Calculated properties

Compound; Space group; Case; Functional; Remark; Result
Ru; P63/mmc; W-O pair (W on Ru's site and interstitial O), 96-site supercell, 1.90 Å apart, sharing no host neighbours, O beside 3 Ru; RPBE on rescaled r²SCAN geometries; "not checked against measurements; the interaction reaches far, so further shells and periodic images may matter"; E_b (positive if bound) 0.204 eV
monoclinic hafnia; -; Ti_{Hf}–F_{O} pair, charge -1, spin 1, on the O site with 3 Hf at a mean 2.08 Å, about C1 symmetry, nucleus: O with 3 Hf at 2.09 to 2.18 Å and 1 Ti at 2.21 Å, 2.21 Å from the atom with the most spin; DD-PBE0 on HSE06 geometries; -; "Fermi contact hyperfine coupling a_iso of ¹⁷O 2.23 MHz; uniaxial hyperfine constant b of the oxygen-17 nucleus (A∥ = a + 2b) 0.67 MHz; e²qQ/h for ¹⁷O -0.62 MHz; Voronoi spin population of the atom 0.036 electrons"
SiH3CH3* → SiH2CH3* + H* on NiSi(111) (Ni/Si-terminated) with 1.3 nm⁻² of preadsorbed N,N'-diisopropylacetamidinate; -; 1.54 nm² cell, iPr-amd: N,N'-diisopropylacetamidinate; optB88-vdW//rev-vdW-DF2; "the same calculation in rev-vdW-DF2 missed its lab check on clean surfaces' barriers; only an estimate, as no saddle converged; the clean surface's cell may differ in width"; coverage-induced shift of the transition-state energy from its clean-surface value, both relative to the gas phase -0.04 eV
diffusion of the pair of substitutional P and a vacancy on Si sites along the (011) twin boundary in C54 TiSi2; -; a, b, c in order of increasing length; RPBE; not checked against measurements; E_seg relative to the same defect in bulk TiSi2 (negative = bound) -0.42 eV
a-InGaZnO (In:Ga:Zn = 5:1:3); -; "O atom (bonded to 3 In and 1 Zn; 2.47 Å from the defect) at an O vacancy holding one H (charge +1; as H on metal; the missing O was bonded to 3 In and 1 Zn; nearest metals Zn at 1.9 Å, In at 2.1 Å, In at 2.2 Å, In at 2.8 Å and Zn at 3.0 Å)"; LAK on r²SCAN geometries; "such values missed their lab check; a learned potential made the glass"; ¹⁷O C_Q 3.91 MHz
antiparallel bilayer of CdI2-type ZnBr2 on ZrS2 in AbC CbA stacking; -; registry given bottom first, anions in caps, strained to a shared lattice constant a; optB86b-vdW; "not checked against measurements; sensitive to the choice of valence shells"; "energy referenced to the AbC AcB stacking order 63.49 meV per unit cell; interlayer separation measured between the facing planes of atoms 3.631 Å"
HfZrO4; Pc; interstitial N, net spin 0 μB at charge +3 and 1 μB at charge +2, in a metastable form at charge +2; HISS + one-dimensional multiphonon theory with HSE06 coupling; "the carrier changes its orbital on the way; one vibration describes it poorly; from an extrapolated curve; near or past the s-wave limit, so it only shows fast capture; such values missed their lab check badly, and real capture can be far faster"; σ_n (direct multiphonon, 300 K, q = +3) 2.1e-13 cm²
Si-site C near the boundary between SiO2 and polar-face 4H-SiC; -; 0.9 Å into the amorphous SiO2 from interface 2, the C face, (000-1), of 4H-SiC against SiO2, at a site bonded to 1 C + 3 O; HISS; "one site in one model; the same calculation in HSE06 missed its lab check"; effective correlation energy U_eff at charge state -1 -1.25 eV
oxidation in aqueous solution of the Si-Si bond in Si(OH)2-Si on an edge of a ten-silicon-atom cage capped with H, mimicking a (100) face, by H2O2 together with NH3; -; 3 extra waters included explicitly, relative to the preassociated etchant at 1 M, multistep oxidation path; r²SCAN-D4/SMD//B3LYP-D4; this method missed its lab check; "overall free-energy barrier ΔG‡ (25 °C, largest climb from the reactants or any earlier minimum) 36.4 kJ mol⁻¹; base-10 logarithm of the per-bond Eyring rate in s⁻¹ at 25 °C and a pre-associated etchant concentration of 1 mol L⁻¹ 6.4"
amorphous Ga-Zn oxide (Ga:Zn = 1:5); -; "O atom (bonded to 4 Zn; 3.38 Å from the defect) at an O vacancy (charge 0; the missing O was bonded to 1 Ga and 2 Zn; nearest metals Ga at 1.5 Å, Zn at 1.5 Å, Zn at 1.8 Å, Ga at 3.1 Å and Zn at 3.2 Å)"; DFT-r2SCAN; "such values missed their lab check; a learned potential made the glass"; "¹⁷O C_Q -2.69 MHz; quadrupolar asymmetry 0.70"
bixbyite In2O3; Ia-3; Al on In's site next to Mo on In's site, charge +1, spin 1, on the In site with 6 O at a mean 2.18 Å and the In site with 6 O at a mean 2.19 Å, about C1 symmetry, nucleus: In with 6 O at 2.13 to 2.28 Å, 3.31 Å from the atom with the most spin; DFT-HSE06; -; "NQCC of ¹¹⁵In -132 MHz; η_EFG 0.84; Voronoi spin population of the atom 0.007 electrons; atomic s spin population ρ_s (PAW sphere) 0.006 electrons; site-projected net spin of p character (PAW sphere) 0.001 electrons"
a shorted capacitor of wurtzite Al0.67Sc0.33N (0001) between Ni(111) electrodes; -; 8 cation planes thick, ordered alloy with zigzag chains of the rarer cation, fcc Ni strained to fit the film, abrupt single-domain model, at the interface that the polarization points away from; r²SCAN+rVV10; not checked against measurements; "interfacial N–Ni contact density (N in the film, Ni in the electrode) 18.1 per nm²; shortest N(film)–Ni(electrode) distance 1.91 Å; mean separation of film N and electrode Ni atoms in contact across the interface 2.10 Å; interfacial Al–Ni contact density (Al in the film, Ni in the electrode) 13.3 per nm²; shortest Al(film)–Ni(electrode) distance 2.55 Å; mean separation of film Al and electrode Ni atoms in contact across the interface 2.72 Å"
[Cd(C4H5O6)(H2O)6]⁺ in aqueous solution; -; "capped trigonal prismatic, singlet, ligand bound by 1 carboxyl O, protonated at alcohol O ×2 and carboxyl O; ligand, in any protonation state: L-tartrate"; ωB97M-V/SMD//B3LYP-D4 with no outer waters; -; "WBI of the Cd–O bond to the ligand's carboxyl group 0.12; smallest Cd–O(water) Wiberg bond index (WBI) 0.08; highest WBI among the Cd–H2O bonds 0.10"
cubic gallium(III) arsenide; -; Si_{Ga}–O_{As} pair, charge +2, Cs symmetry, atom: the defect's O, with 1 Si and 1 Ga as neighbours; DFT-r2SCAN; -; "highest local vibrational mode (LVM) frequency with only this atom allowed to move 702 cm-1; second-highest vibrational wavenumber from the single-atom partial Hessian (all other atoms frozen) 304 cm-1; Einstein wavenumber along the softest principal axis (all other atoms fixed) 228 cm-1"
ZnO (P63mc) at a doping level of 2.6×10²¹ cm⁻³ (6.25% substitution of Zn by Pb); -; periodic dopants in the neutral charge state, lattice vectors of the r2SCAN-relaxed undoped host, spin-orbit effects omitted; HSE06 on r²SCAN geometries; not checked against measurements; "VBM shift upon doping, with host-core alignment 0.055 eV; retained spectral weight at the valence band maximum (VBM) 79 %; VBM weight on Pb 0.1 %"
potassium in place of an molybdenum atom in amorphous MoN; -; unweighted average over sites; DFT-r2SCAN; "not checked against measurements; a learned potential made the glass; other atoms move most in some hops; some hops don't start from their lowest state; only 1 site gave a value; sites were chosen for an easy hop of the host's atom"; jump barrier into an adjacent molybdenum vacancy 0.48 eV
the second intermediate in the aqueous cleavage of the Si-N bond of Si(NH2)3-NH2 (a cluster model of silicon nitride) by HF; -; "2 further explicit waters, etchant at 1 mol/L, associative path; at this point: adduct"; ωB97M-V/SMD//B3LYP-D4; -; "Si(central)–N(leaving) Wiberg index 0.39; intrinsic atomic orbital partial charge on the central silicon atom 1.78 e; leaving N atom charge (IAO) -0.77 e; Si–F Wiberg index for the newly created bond 0.49"
c-CeO2(111) (fluorite, Fm-3m, free-standing slab, 5 cation layers); -; O-to-N exchange at 3:2, 1× per face per 51 Å² cell; r²SCAN+rVV10; "not checked against measurements; the k-mesh can miss a band edge"; "ionization energy averaged over both surfaces 5.30 eV; electron affinity referenced to the mean vacuum level of the two surfaces 3.50 eV; calculated energy band gap (counting any surface states) 1.81 eV"
amorphous indium-zinc oxide (1:2 In:Zn); -; "O atom (bonded to 4 Zn; 3.04 Å from the defect) at an O vacancy holding one H (charge -1; as H on metal; the missing O was bonded to 4 Zn; nearest metals Zn at 1.8 Å, Zn at 1.8 Å, Zn at 2.0 Å, Zn at 2.1 Å and Zn at 2.9 Å)"; DFT-r2SCAN; "not checked against measurements; a learned potential made the glass; it may ionize in a larger cell; metals trap two of the electrons, and in HSE06 such forms are almost never as stable as charge +1; without the cell's charged background, about 0.2 eV higher per unit of positive charge; with the core hole its sign may differ"; "initial-state O 1s core-level binding energy shift relative to the O average in the defect-free film 0.67 eV; initial-state ΔBE(O 1s) vs. the same atom without the defect 0.08 eV"
zincite (zinc(II) oxide); -; Pb_{Zn}, charge +1, spin 1/2, about C3v symmetry, nucleus: Zn with 4 O at 1.95 to 2.01 Å, 3.31 Å from the atom with the most spin, mean of 3 alike; PBEsol on HSE06 geometries; the isotropic part lacks core polarization; "isotropic hyperfine coupling constant of ⁶⁷Zn -2.63 MHz; Zn-67 anisotropic HFCC A_dip (A∥ = A_iso + 2A_dip) 0.49 MHz"
reaction AlH3(N(CH3)3)* → AlH3* + N(CH3)3* on Mo(110) precovered with 2.3 (Cp) per nm²; -; 1.75 nm² of surface per periodic cell; harmonic transition-state theory on RPBE//rev-vdW-DF2; may be too fast, as any rise to the separated fragments isn't counted; log10 of the reactive sticking probability at 300 °C, assuming no blocking by the layer 0.0
ordered In0.25Al0.75P; P-43m; W_{In}, ordered phase of the alloy, optimal growth conditions for incorporation, chemical potentials of -0.43 eV (W) and -0.35 eV (In) relative to their elemental references; r²SCAN with HSE06 band edges; not checked against measurements; "formation energy at the VBM for charge state +2 1.45 eV; formation energy at the VBM for charge state +1 1.59 eV; formation energy at the VBM for charge state 0 3.23 eV; formation energy at the VBM for charge state -1 5.39 eV; formation energy at the VBM for charge state -2 8.34 eV; E_form (E_F at midgap) 2.79 eV"
solid Fe(C6H6O)(CO)3 (C6H6O has SMILES C=c1ccoc1=C); -; molecular crystal, sp. gr. P2/c, Z(primitive) = 4; rev-vdW-DF2; -; "density ρ 1.683 g/cm^3; unit-cell length along the unique axis 6.489 Å; lowest non-acoustic phonon frequency at the Gamma point 19 cm-1"
interstitial H near the interface of ZrO2/SiO2 on Si(001); -; 0.3 Å into a-SiO2 from interface 4, where SiO2 meets the lower (001) face of Si, +1 charge: 1 O neighbour(s), -1 charge: 1 Si neighbour(s); HISS; "one site in one model; one charge is only metastable; its depth differs with its charge; the same calculation in HSE06 missed its lab check"; "E(+1/0) − E_V, with E_V of Si 1.64 eV; E(0/-1) − E_V, with E_V of Si -0.21 eV"
tantalum metal (Ta); Im-3m; Br_{i} diffusion, at the highest-energy saddle point for 3D diffusion, Br coordinated by 8 Ta; DFT-r2SCAN; -; "ħω of Br (softer of two modes perpendicular to the path, fixed host) 35 meV; energy ħω of the higher of the two Br modes transverse to the diffusion path (frozen lattice) 35 meV"
monoclinic zirconium dioxide; -; Zr_{i}, total spin moment of 1 μB in the +1 charge state and 0 μB in the 0 charge state; DD-r²SCAN; such values missed their lab check; "reorganization energy in charge state +1, from the optimized geometry of charge state 0 0.66 eV; HR factor, q = +1, starting at the q = 0 geometry 16; effective mode energy in charge state +1, one-dimensional +1/0 configuration coordinate 30 meV; reorganization energy in charge state 0, from the optimized geometry of charge state +1 0.60 eV; HR factor, q = 0, starting at the q = +1 geometry 15; effective mode energy in charge state 0, one-dimensional +1/0 configuration coordinate 28 meV"
an N vacancy with added 2 H near the interface of Si3N4 on Si(001); -; 2.1 Å into the amorphous Si3N4 from interface 1; DFT-HSE06; "one site in one model; one charge is only metastable; the passivant doesn't stay bonded at the defect; the defect moves or rebonds away from this site; this method missed its lab check"; E(+3/+2) − E_V, with E_V of Si 1.48 eV
Ga interstitial in a-HfO2; -; net charge +3, mean of the cells; DFT-r2SCAN; a learned potential made the glass; "Bader charge of Ga in the initial-state minimum before the hop 1.96 e; total spin moment at the initial state (IS) of the hop 0.0 Bohr magnetons; nearest-neighbor distance of Ga in the initial state of migration 1.85 Å; strain energy of the amorphous host at the initial state of the hop 4.47 eV"
anatase TiO2(001) surface hydroxylated with 4.7 singly coordinated (terminal) OH per nm²; -; "reaction O-H* + O-TiF3* → (O)2TiF2* + HF (later ligand exchange; following O-H* + TiF4 → O-TiF3* + HF; the grafted Ti is bonded to one O and one OH of the surface), cell cross-section 1.28 nm² parallel to the surface"; transition-state theory on r²SCAN+rVV10; "this method missed its lab check on barriers; the products lie above the transition state"; "decadic logarithm of the kinetic constant for passing over the barrier, k in s⁻¹, at 100 °C 5.0; decadic logarithm of the kinetic constant for passing over the barrier, k in s⁻¹, at 200 °C 6.7; decadic logarithm of the kinetic constant for passing over the barrier, k in s⁻¹, at 300 °C 7.8; decadic logarithm of the kinetic constant for passing over the barrier, k in s⁻¹, at 400 °C 8.6"
aqueous cleavage of the Hf-N bond of Hf(NH2)3-NHHf(NH2)3 (a cluster model of a nitrogen-rich nitride of Hf) by F⁻; -; 3 additional explicit water molecules, 1 M etchant, pathway in which the metal first binds the incoming group; ωB97M-V/SMD//B3LYP-D4; "this method missed its lab check; the change with temperature is unreliable; another path, with a much lower barrier, may be taken instead; the metal has fewer neighbors than in many solids, so may react far more easily than its film; the metal may hold too few waters; ωB97M-V's barriers on metals are below measured ones; forms with a further bridge, which can be much lower, were left out"; "overall free-energy barrier ΔG‡ (80 °C, largest climb from the reactants or any earlier minimum) 56.5 kJ mol⁻¹; log₁₀(k_TST/s⁻¹) per bond (80 °C, [etchant] = 1 M) 4.5"
H2 on Al/Co-terminated CoAl(110) with 7.7 preadsorbed CH3 per nm²; -; 0.91 nm² of surface per periodic cell; RPBE//rev-vdW-DF2; "the same calculation in rev-vdW-DF2 missed its lab check on clean surfaces; it may split as it lands"; E_ads (negative if bound) 0.02 eV
ordered ZnSe0.25S0.75; P-43m; W_{i}, alloy with an ordered atomic arrangement; r²SCAN with HSE06 band edges; "a lower state may be missing; spin-orbit coupling matters here, and is left out; less sure for a partly filled d or f shell; an unsure finite-size correction; the host's gap may be too narrow"; "trap level E_t − E_v (+2/+3) 0.96 eV; trap depth E_c − E_t (+2/+3) 2.07 eV"